DFT results

We ran evGW0 from r2SCAN on trigonal yttrium oxyselenide (space group P-3m1, No. 164) and found that its least direct gap by evGW0 is 4.13 eV. We ran evGW0 from r2SCAN on tetragonal LaBiO2S (space group I4mm, No. 107) and found that its least direct gap by evGW0 is 3.17 eV.